Crystal, Space group, System, Theory, Result
Au2AgPd, P4/mmm, 197Au Mössbauer spectrum, r2SCAN, gold quadrupole splitting Δ -0.76 mm/s; electric field gradient (EFG) Vzz at gold nuclei -6.86 ×10²¹ V/m²; Au-site field-gradient asymmetry parameter 0.54
monoclinic LiTa3O8(110) on a SiO2(001) [P43212] substrate, -, -, r2SCAN+rVV10, work of separation 1.95 J/m2